Computed values

HSE06 hybrid DFT predicts that MoSi2-type Au2Al (+0.8% uniaxial strain parallel to [110]) has a density of states within about 0.2 eV of the Fermi energy of 0.210 states/eV per atom, an average band velocity magnitude at EF of 13.03 10⁵ m/s, a strain energy Es of 0.291 meV/atom and a uniaxial stress (tension positive) of 0.662 GPa.